Within binary-encounter-Bethe (BEB) theory on G0W0 levels//ωB97X-D3(BJ), gaseous WMe3 (name: trimethyltungsten) (remark: not checked against measurements) is found to have a Maxwellian electron-impact ionization rate coefficient at Te = 2 eV of 1.2e-15 m³/s, a Maxwellian electron-impact ionization rate coefficient at Te = 3 eV of 6.7e-15 m³/s, a Maxwellian electron-impact ionization rate coefficient at Te = 5 eV of 3.4e-14 m³/s and a Maxwellian electron-impact ionization rate coefficient at Te = 10 eV of 1.5e-13 m³/s.
gaseous Co(C2H4)2 (name: bis(ethylene)cobalt) was studied in binary-encounter-Bethe (BEB) theory on Hartree-Fock orbitals with an ωB97M-V threshold (remark: not checked against measurements; its ionization threshold is unsure; spin-contaminated), where its Maxwellian electron-impact ionization rate coefficient at Te = 2 eV equals 8.8e-16 m³/s, its Maxwellian electron-impact ionization rate coefficient at Te = 3 eV equals 4.7e-15 m³/s and its Maxwellian electron-impact ionization rate coefficient at Te = 5 eV equals 2.3e-14 m³/s.
gaseous Mo(EtCp)(NO) (name: (ethylcyclopentadienyl)(nitrosyl)molybdenum) was studied in binary-encounter-Bethe (BEB) theory on G0W0 levels//ωB97X-D3(BJ) (remark: not checked against measurements; a ground state's spin is unsure), where its Maxwellian electron-impact ionization rate coefficient at Te = 2 eV equals 2e-15 m³/s, its Maxwellian electron-impact ionization rate coefficient at Te = 3 eV equals 1e-14 m³/s, its Maxwellian electron-impact ionization rate coefficient at Te = 5 eV equals 5.1e-14 m³/s and its Maxwellian electron-impact ionization rate coefficient at Te = 10 eV equals 2.2e-13 m³/s.
gaseous CHI3 (name: triiodomethane) was studied in binary-encounter-Bethe (BEB) theory on G0W0 levels//ωB97X-D3(BJ) (remark: not checked against measurements), where its Maxwellian electron-impact ionization rate coefficient at Te = 2 eV equals 1.1e-15 m³/s, its Maxwellian electron-impact ionization rate coefficient at Te = 3 eV equals 7.5e-15 m³/s, its Maxwellian electron-impact ionization rate coefficient at Te = 5 eV equals 4.1e-14 m³/s and its Maxwellian electron-impact ionization rate coefficient at Te = 10 eV equals 1.7e-13 m³/s.
Within binary-encounter-Bethe (BEB) theory on G0W0 levels//ωB97X-D3(BJ), gaseous Ni(allyl)(hfac) (name: (allyl)(hexafluoroacetylacetonato)nickel) (remark: not checked against measurements) is found to have a Maxwellian electron-impact ionization rate coefficient at Te = 2 eV of 4.9e-16 m³/s, a Maxwellian electron-impact ionization rate coefficient at Te = 3 eV of 3.9e-15 m³/s, a Maxwellian electron-impact ionization rate coefficient at Te = 5 eV of 2.7e-14 m³/s and a Maxwellian electron-impact ionization rate coefficient at Te = 10 eV of 1.6e-13 m³/s.
gaseous Mo(O)Et (name: ethyloxomolybdenum) was studied in binary-encounter-Bethe (BEB) theory on G0W0 levels//ωB97X-D3(BJ) (remark: not checked against measurements), where its Maxwellian electron-impact ionization rate coefficient at Te = 2 eV equals 7.7e-16 m³/s, its Maxwellian electron-impact ionization rate coefficient at Te = 3 eV equals 4.6e-15 m³/s, its Maxwellian electron-impact ionization rate coefficient at Te = 5 eV equals 2.4e-14 m³/s and its Maxwellian electron-impact ionization rate coefficient at Te = 10 eV equals 1e-13 m³/s.
Within binary-encounter-Bethe (BEB) theory on G0W0 levels//ωB97X-D3(BJ), gaseous Sn(OH)3 (name: trihydroxotin) (remark: not checked against measurements) is found to have a Maxwellian electron-impact ionization rate coefficient at Te = 2 eV of 2e-16 m³/s, a Maxwellian electron-impact ionization rate coefficient at Te = 3 eV of 1.7e-15 m³/s, a Maxwellian electron-impact ionization rate coefficient at Te = 5 eV of 1.2e-14 m³/s and a Maxwellian electron-impact ionization rate coefficient at Te = 10 eV of 6.4e-14 m³/s.
Within binary-encounter-Bethe (BEB) theory on G0W0 levels//ωB97X-D3(BJ), gaseous IrHF (name: fluorohydridoiridium) (remark: not checked against measurements; a ground state's spin is unsure) is found to have a Maxwellian electron-impact ionization rate coefficient at Te = 2 eV of 3.2e-16 m³/s, a Maxwellian electron-impact ionization rate coefficient at Te = 3 eV of 2.3e-15 m³/s, a Maxwellian electron-impact ionization rate coefficient at Te = 5 eV of 1.4e-14 m³/s and a Maxwellian electron-impact ionization rate coefficient at Te = 10 eV of 6.4e-14 m³/s.
Within binary-encounter-Bethe (BEB) theory on G0W0 levels//ωB97X-D3(BJ), gaseous SbH2 (name: antimony dihydride) (remark: not checked against measurements) is found to have a Maxwellian electron-impact ionization rate coefficient at Te = 2 eV of 4.1e-16 m³/s, a Maxwellian electron-impact ionization rate coefficient at Te = 3 eV of 2.7e-15 m³/s, a Maxwellian electron-impact ionization rate coefficient at Te = 5 eV of 1.4e-14 m³/s and a Maxwellian electron-impact ionization rate coefficient at Te = 10 eV of 5.8e-14 m³/s.
Within binary-encounter-Bethe (BEB) theory on G0W0 levels//ωB97X-D3(BJ), gaseous WS2 (name: tungsten disulfide) (remark: not checked against measurements; a ground state's spin is unsure) is found to have a Maxwellian electron-impact ionization rate coefficient at Te = 2 eV of 8.3e-16 m³/s, a Maxwellian electron-impact ionization rate coefficient at Te = 3 eV of 5.6e-15 m³/s, a Maxwellian electron-impact ionization rate coefficient at Te = 5 eV of 3e-14 m³/s and a Maxwellian electron-impact ionization rate coefficient at Te = 10 eV of 1.3e-13 m³/s.
gaseous IrF(NH2) (name: amidofluoroiridium) was studied in binary-encounter-Bethe (BEB) theory on G0W0 levels//ωB97X-D3(BJ) (remark: not checked against measurements; a ground state's spin is unsure), where its Maxwellian electron-impact ionization rate coefficient at Te = 2 eV equals 4.6e-16 m³/s, its Maxwellian electron-impact ionization rate coefficient at Te = 3 eV equals 3.1e-15 m³/s, its Maxwellian electron-impact ionization rate coefficient at Te = 5 eV equals 1.7e-14 m³/s and its Maxwellian electron-impact ionization rate coefficient at Te = 10 eV equals 8e-14 m³/s.
gaseous ZrMeCl (name: chloro(methyl)zirconium) was studied in binary-encounter-Bethe (BEB) theory on G0W0 levels//ωB97X-D3(BJ) (remark: not checked against measurements; a ground state's spin is unsure), where its Maxwellian electron-impact ionization rate coefficient at Te = 2 eV equals 1.2e-15 m³/s, its Maxwellian electron-impact ionization rate coefficient at Te = 3 eV equals 6.4e-15 m³/s, its Maxwellian electron-impact ionization rate coefficient at Te = 5 eV equals 2.9e-14 m³/s and its Maxwellian electron-impact ionization rate coefficient at Te = 10 eV equals 1.2e-13 m³/s.
gaseous Zn(NEtMe) (name: (ethylmethylamido)zinc) was studied in binary-encounter-Bethe (BEB) theory on Hartree-Fock orbitals with an ωB97M-V threshold (remark: not checked against measurements), where its Maxwellian electron-impact ionization rate coefficient at Te = 2 eV equals 9.3e-16 m³/s and its Maxwellian electron-impact ionization rate coefficient at Te = 3 eV equals 5e-15 m³/s.
gaseous AlH3(py) (name: trihydrido(pyridine)aluminium) was studied in binary-encounter-Bethe (BEB) theory on G0W0 levels//ωB97X-D3(BJ) (remark: not checked against measurements), where its Maxwellian electron-impact ionization rate coefficient at Te = 2 eV equals 5.5e-16 m³/s, its Maxwellian electron-impact ionization rate coefficient at Te = 3 eV equals 4.3e-15 m³/s, its Maxwellian electron-impact ionization rate coefficient at Te = 5 eV equals 2.6e-14 m³/s and its Maxwellian electron-impact ionization rate coefficient at Te = 10 eV equals 1.3e-13 m³/s.
Within binary-encounter-Bethe (BEB) theory on G0W0 levels//ωB97X-D3(BJ), gaseous NbBr3 (name: niobium tribromide) (remark: not checked against measurements) is found to have a Maxwellian electron-impact ionization rate coefficient at Te = 2 eV of 7.2e-16 m³/s, a Maxwellian electron-impact ionization rate coefficient at Te = 3 eV of 5.5e-15 m³/s, a Maxwellian electron-impact ionization rate coefficient at Te = 5 eV of 3.2e-14 m³/s and a Maxwellian electron-impact ionization rate coefficient at Te = 10 eV of 1.5e-13 m³/s.
gaseous SiF3Cl (name: chlorotrifluorosilane) was studied in binary-encounter-Bethe (BEB) theory on G0W0 levels//ωB97X-D3(BJ) (remark: not checked against measurements), where its Maxwellian electron-impact ionization rate coefficient at Te = 2 eV equals 3.5e-17 m³/s, its Maxwellian electron-impact ionization rate coefficient at Te = 3 eV equals 5.2e-16 m³/s, its Maxwellian electron-impact ionization rate coefficient at Te = 5 eV equals 5.3e-15 m³/s and its Maxwellian electron-impact ionization rate coefficient at Te = 10 eV equals 3.9e-14 m³/s.
Within binary-encounter-Bethe (BEB) theory on G0W0 levels//ωB97X-D3(BJ), gaseous HfCpMe3 (name: (cyclopentadienyl)trimethylhafnium) (remark: not checked against measurements) is found to have a Maxwellian electron-impact ionization rate coefficient at Te = 2 eV of 1e-15 m³/s, a Maxwellian electron-impact ionization rate coefficient at Te = 3 eV of 7.2e-15 m³/s, a Maxwellian electron-impact ionization rate coefficient at Te = 5 eV of 4.3e-14 m³/s and a Maxwellian electron-impact ionization rate coefficient at Te = 10 eV of 2.1e-13 m³/s.